Calculated properties

MACE-MPA-0+D3(BJ) (machine-learned potential) predicts that rhombohedral Ba2ZnB2O6 (space group R-3m) (remark: doubtful: the cell is unstable against strain in DFT) has an elastic modulus C11 of 97.97 GPa, an elastic modulus C12 of 234.1 GPa, an elastic modulus C13 of 43.34 GPa, an elastic modulus C33 of 105.4 GPa and an elastic modulus C44 of -32.55 GPa.
hybrid DFT (HSE06) gives hexagonal Zr3Sn (space group P63/mmc) (remark: doubtful: the cell is unstable against strain in DFT) an elastic modulus C11 of 37.26 GPa, an elastic modulus C12 of 226.1 GPa, an elastic modulus C13 of 68.53 GPa, an elastic modulus C33 of 205.6 GPa and an elastic modulus C44 of 39.12 GPa.
SevenNet-l3i5 (machine-learned potential) predicts that hexagonal AuNi4In (space group P-6m2) has an elastic modulus C11 of 176.4 GPa, an elastic modulus C12 of 182.7 GPa, an elastic modulus C13 of 70.78 GPa, an elastic modulus C33 of 286.9 GPa and an elastic modulus C44 of 13.74 GPa.
PET-MAD-S 1.6 (machine-learned potential) gives rhombohedral Pb4HgS5 (space group R-3m) an elastic modulus C11 of 6.45 GPa, an elastic modulus C12 of 125.7 GPa, an elastic modulus C13 of 46.74 GPa, an elastic modulus C33 of 83.50 GPa and an elastic modulus C44 of -76.90 GPa.
DFT (r2SCAN) gives body-centered cubic Zr (remark: doubtful: the cell is unstable against strain in DFT) an elastic modulus C11 of 74.17 GPa, an elastic modulus C12 of 93.59 GPa and an elastic modulus C44 of 32.45 GPa.
PET-OMat-S (machine-learned potential) gives hexagonal Na6CrS4 (space group P63mc) an elastic modulus C11 of 32.84 GPa, an elastic modulus C12 of 45.00 GPa, an elastic modulus C13 of 21.36 GPa, an elastic modulus C33 of 42.07 GPa and an elastic modulus C44 of 6.64 GPa.
MACE-MPA-0 (machine-learned potential) gives trigonal PdPt6Au2In3 (space group P3m1) an elastic modulus C11 of 229.4 GPa, an elastic modulus C12 of 154.9 GPa, an elastic modulus C13 of 106.7 GPa, an elastic modulus C33 of 236.4 GPa and an elastic modulus C44 of 14.65 GPa.
DFT-PBEsol predicts that tetragonal Pb2TaO4 (space group I4/mmm) (remark: doubtful: the cell is unstable against strain in DFT) has an elastic modulus C11 of 286.9 GPa, an elastic modulus C12 of 84.29 GPa, an elastic modulus C13 of 89.90 GPa, an elastic modulus C33 of 180.3 GPa and an elastic modulus C44 of -87.86 GPa.
MACE-MPA-0 (machine-learned potential) predicts that tetragonal Cu4In3 (space group I4/mmm) has an elastic modulus C11 of 85.34 GPa, an elastic modulus C12 of 77.27 GPa, an elastic modulus C13 of 60.12 GPa, an elastic modulus C33 of 74.96 GPa and an elastic modulus C44 of -45.63 GPa.
PET-OMat-S (machine-learned potential) gives tetragonal Fe5BPb2 (space group I4/mcm) an elastic modulus C11 of 52.63 GPa, an elastic modulus C12 of 88.16 GPa, an elastic modulus C13 of 69.96 GPa, an elastic modulus C33 of 97.65 GPa and an elastic modulus C44 of -45.09 GPa.
SevenNet-0 (machine-learned potential) gives tetragonal HfMn2As2 (space group I4/mmm) (remark: doubtful: it relaxed to a cell whose proportions differ from the given one's by over 8%) an elastic modulus C11 of 178.3 GPa, an elastic modulus C12 of 229.7 GPa, an elastic modulus C13 of 137.8 GPa, an elastic modulus C33 of 137.2 GPa and an elastic modulus C44 of -65.61 GPa.
MACE-MPA-0 (machine-learned potential) gives Cu2SnSTe2 (space group P3m1) an elastic modulus C11 of 55.44 GPa, an elastic modulus C12 of 67.41 GPa, an elastic modulus C13 of 50.17 GPa, an elastic modulus C33 of 82.21 GPa and an elastic modulus C44 of 13.56 GPa.